Relaxed structures from a DFT study of In on Zn's site next to a vacancy of Se in ZnSe (F-43m)

They can include metastable forms and reference structures, such as a clean host or a free molecule. Learned potentials proposed many of the starting structures, and made any amorphous part.

A periodic cell (InSe127Zn127, charge -1), relaxed in r2SCAN:
255
Lattice="-11.3332 11.3332 11.3332 11.3332 -11.3332 11.3332 11.3332 11.3332 -11.3332" pbc="T T T"
Zn 8.51 11.345 -8.502
Se 7.099 9.914 -7.094
Se 12.74 9.917 -7.087
Zn 8.5 8.492 -5.663
Zn 14.161 8.496 -5.675
Se 15.587 4.254 -4.252
Se 7.075 7.076 -4.251
Se 12.755 7.072 -4.254
Se 9.917 9.916 -4.251
Se 7.082 12.758 -4.255
Se 9.916 4.248 -4.232
Zn 5.666 2.835 -2.82
Zn 11.338 2.852 -2.8
Zn 17.012 2.858 -2.821
Zn 8.496 5.669 -2.826
Zn 14.19 5.68 -2.821
Zn 5.647 8.492 -2.833
Zn 11.341 8.498 -2.838
Zn 8.494 11.333 -2.838
Zn 5.654 14.16 -2.829
Se 4.237 1.429 -1.402
Se 9.915 1.426 -1.396
Se 15.606 1.434 -1.398
Se 1.411 4.272 -1.41
Se 7.069 4.266 -1.402
Se 12.767 4.274 -1.398
Se 4.217 7.097 -1.407
Se 9.917 7.092 -1.415
Se 7.071 9.916 -1.425
Se 4.231 12.737 -1.421
Se 9.915 12.737 -1.411
Se 7.068 15.56 -1.394
Se 4.226 18.402 -1.394
Zn 5.655 0.008 0.008
Zn 11.346 0.014 0.01
Zn 17.022 0.01 0.009
Zn 8.49 2.847 0.007
Zn 2.822 2.859 0.006
Zn 14.217 2.885 0.015
Zn 0.035 5.736 0.023
Zn 5.635 5.681 0.004
Zn 11.343 5.689 0.009
Zn 2.752 8.467 0.043
Zn 8.492 8.507 -0.004
Zn 5.641 11.315 0
Zn 2.733 14.068 0.009
Zn 8.493 14.144 0.011
Zn 5.624 16.958 0.014
Zn 2.81 19.827 0.011
Se 1.257 12.592 1.344
Se 4.233 -1.416 1.417
Se 9.918 -1.415 1.416
Se 15.6 -1.416 1.415
Se 1.398 1.434 1.415
Se 7.056 1.444 1.423
Se 12.778 1.445 1.408
Se 18.435 1.435 1.416
Se -1.414 4.291 1.417
Se 4.176 4.323 1.433
Se 9.916 4.268 1.415
Se 15.658 4.325 1.397
Se 7.065 7.102 1.412
Se 12.767 7.103 1.416
Se 4.215 9.912 1.411
Se 9.915 9.917 1.414
Se 7.066 12.731 1.419
Se 4.186 15.52 1.403
Se 1.397 18.4 1.419
Se 1.206 7.284 1.504
Zn 2.81 0.009 2.822
Zn 8.487 0.012 2.82
Zn 14.18 0.01 2.822
Zn 11.343 2.848 2.822
Zn -0.019 2.867 2.831
Zn 5.615 2.883 2.815
Zn 17.018 2.866 2.825
Zn 8.49 5.69 2.819
Zn 14.198 5.686 2.825
Zn 2.691 5.804 2.793
Zn 5.637 8.515 2.834
Zn 11.344 8.511 2.831
Zn 2.757 11.307 2.823
Zn 8.491 11.324 2.836
Zn -0.027 14.091 2.823
Zn 5.636 14.145 2.83
Zn -2.82 16.971 2.834
Zn 2.812 16.97 2.83
Zn -0.01 19.826 2.836
Zn -0.581 9.015 2.998
Zn -2.327 10.762 2.995
Se 7.074 -1.418 4.229
Se 12.758 -1.414 4.227
Se 4.226 1.433 4.228
Se 9.918 1.426 4.227
Se 15.6 1.432 4.23
Se -4.237 4.279 4.24
Se 1.402 4.279 4.246
Se 7.063 4.277 4.226
Se 12.764 4.268 4.23
Se 4.216 7.1 4.243
Se 9.913 7.1 4.239
Se 4.209 12.731 4.233
Se 9.916 12.741 4.246
Se 1.397 15.543 4.233
Se -4.234 15.55 4.243
Se 7.067 15.568 4.236
Se 4.234 18.401 4.236
Se -1.415 1.429 4.255
Se -1.439 7.07 4.325
Se -4.265 9.895 4.326
Se 1.386 9.923 4.289
Se 7.069 9.917 4.256
Se -1.411 12.722 4.29
Se -1.417 18.403 4.256
Zn 8.505 -2.828 5.647
Zn 14.187 -2.841 5.624
Zn 5.646 0.007 5.631
Zn 11.328 -0.004 5.646
Zn 17.017 0.008 5.644
Zn 14.173 2.841 5.645
Zn 8.491 2.855 5.624
Zn 11.34 5.685 5.644
Zn 0 0.009 5.669
Zn -2.834 2.856 5.664
Zn 2.82 2.856 5.652
Zn -5.664 5.669 5.669
Zn -0.006 5.669 5.694
Zn 5.639 5.682 5.651
Zn -2.878 8.456 5.727
Zn 2.809 8.51 5.675
Zn 8.491 8.501 5.67
Zn -5.666 11.328 5.695
Zn 5.64 11.337 5.665
Zn 0.036 11.37 5.718
Zn -2.824 14.145 5.676
Zn 2.829 14.163 5.672
Zn 8.495 14.161 5.658
Zn -5.652 16.974 5.651
Zn 0.003 16.975 5.665
Se 12.781 -4.277 7.019
Se 15.602 -1.422 7.043
Se 7.055 1.449 7.019
Se 12.753 1.421 7.049
Se 9.91 4.269 7.043
Se 7.086 -4.246 7.06
Se 4.25 -1.415 7.062
Se 9.917 -1.415 7.062
Se 1.425 1.421 7.084
Se -1.418 4.241 7.113
Se 15.579 4.246 7.082
Se 4.243 4.258 7.08
Se 1.416 7.084 7.111
Se 7.075 7.076 7.083
Se 12.757 7.083 7.079
Se -7.094 9.916 7.114
Se -1.418 9.916 7.103
Se 4.246 9.917 7.1
Se 9.915 9.918 7.082
Se -4.25 12.75 7.111
Se 1.44 12.774 7.141
Se 7.071 12.756 7.079
Se -7.076 15.577 7.08
Se -4.281 7.053 7.151
Zn 11.36 -2.884 8.432
Zn 8.449 0.028 8.432
Zn 14.188 0.002 8.448
Zn 11.335 2.856 8.448
Zn 11.336 -8.479 8.499
Zn 8.508 -5.652 8.487
Zn 14.168 -5.67 8.493
Zn 5.68 -2.825 8.487
Zn 2.854 0.004 8.5
Zn 0.005 2.823 8.513
Zn 5.662 2.836 8.493
Zn -2.837 5.647 8.535
Zn 8.491 5.648 8.5
Zn 2.834 5.667 8.512
Zn 14.16 5.655 8.504
Zn -5.687 8.497 8.536
Zn -0.007 8.508 8.514
Zn 5.668 8.497 8.506
Zn 11.332 8.495 8.495
Zn -8.511 11.339 8.514
Zn -2.827 11.327 8.514
Zn 2.851 11.339 8.533
Zn 8.497 11.342 8.495
Se 12.794 -1.454 9.821
Se 9.879 1.462 9.821
Se 9.914 -9.903 9.909
Se 7.1 -7.053 9.921
Se 9.956 -4.257 9.871
Se 4.28 -4.232 9.921
Se 1.429 -1.418 9.909
Se 7.076 -1.377 9.871
Se 4.272 1.412 9.924
Se 1.428 4.238 9.931
Se 7.096 4.217 9.927
Se 12.736 4.232 9.912
Se -1.415 7.076 9.937
Se 4.265 7.07 9.931
Se 9.915 7.072 9.908
Se -4.257 9.919 9.937
Se 1.425 9.916 9.937
Se 7.091 9.917 9.917
Se 12.736 9.916 9.923
Zn 11.172 -0.16 11.114
Zn 11.323 -11.322 11.331
Zn 8.522 -8.466 11.337
Zn 2.866 -2.81 11.337
Zn 0.011 -0.009 11.331
Zn 2.858 2.823 11.339
Zn 5.68 5.635 11.337
Zn 11.314 5.642 11.333
Zn 0.008 5.655 11.341
Zn -2.844 8.49 11.344
Zn 2.846 8.491 11.341
Zn 8.506 8.493 11.329
Zn 5.803 -5.529 11.364
Zn 5.736 0.035 11.357
Zn 8.467 2.753 11.376
In 9.251 -2.082 11.475
Se 7.276 -4.056 12.688
Se 1.433 1.399 12.748
Se 9.911 4.216 12.745
Se -4.274 7.06 12.745
Se 7.101 7.066 12.745
Se 9.916 9.916 12.748
Se 4.29 -1.414 12.75
Se 7.284 1.207 12.838
Se -1.417 4.234 12.75
Se 4.322 4.177 12.767
Se 1.444 7.057 12.756
Zn 5.803 2.692 14.128
Zn 2.883 5.616 14.148
Zn 8.494 -5.585 14.156
Zn 5.748 -2.839 14.156
Zn 2.866 -0.018 14.164
Zn 0.008 2.811 14.156
Zn -2.843 5.652 14.158
Zn -5.682 8.491 14.158
Zn 0.011 8.488 14.153
Zn 5.689 8.492 14.153
Se 4.278 -4.236 15.573
Se 1.428 -1.414 15.588
Se 4.278 1.403 15.58
Se 1.433 4.227 15.562
Se -1.419 7.075 15.562
Se 4.276 7.064 15.559
Zn 2.855 -2.833 16.997
Zn 0.008 0.001 17.002
Zn 2.855 2.821 16.986
Zn 0.006 5.647 16.964
Zn -5.667 5.667 16.989
Se 1.42 1.426 18.417
Se -1.416 4.25 18.395
